monoclinic lithium nitride LiN₃ in C2/m, monoclinic
functional: r²SCAN, quasi-harmonic to first order
direction-averaged linear expansion coefficient α_L(300 K) computed with the r2SCAN functional: 48.4 ppm/K
thermodynamic Gruneisen parameter γ_th at T = 300 K from the r2SCAN meta-GGA: 1.75
α_V B_T (300 K, r²SCAN): 4.56 MPa/K